Calculated properties

With HSE06, we obtain for AlYSe3 (P21/c, No. 14) a calculated direct gap E_g^dir of 2.80 eV and a calculated band-gap energy (incl. SOC) of 2.67 eV. Calculations on weberite-type TaLa3O7 with HSE06 yield a calculated direct gap E_g^dir of 5.21 eV, a calculated band-gap energy (incl. SOC) of 5.07 eV, a mass per unit volume of 7.16 g/cm^3 and a ΔE vs. competing phases of -44 meV per atom. When it is measured, the band gap is 4.6 eV (orthorhombic weberite). With HSE06, we obtain for ZnCa2AsN (P21/m, No. 11) a calculated direct gap E_g^dir of 1.65 eV and a calculated band-gap energy (incl. SOC) of 1.45 eV. With HSE06, we obtain for ZrAgCsTe3 (P21/m, No. 11) a calculated direct gap E_g^dir of 0.76 eV and a calculated band-gap energy (incl. SOC) of 0.52 eV. With HSE06+D3, we obtain for BiK3Te3 (P213, No. 198) a calculated direct gap E_g^dir of 2.16 eV, a calculated band-gap energy (incl. SOC) of 1.65 eV, a mass per unit volume of 4.71 g/cm^3 and a ΔE vs. competing phases of 7 meV per atom. With HSE06, we obtain for TiSiO4 (titanium orthosilicate) (F-43m, No. 216) a calculated direct gap E_g^dir of 6.12 eV. Calculations on AuBa8Sb5 (I-4, No. 82) with HSE06 yield a calculated direct gap E_g^dir of 1.29 eV. Calculations on Bi4Si5CO18 (Pm, No. 6) with HSE06 yield a calculated direct gap E_g^dir of 5.04 eV, a mass per unit volume of 5.61 g/cm^3 and a ΔE vs. competing phases of 63 meV per atom.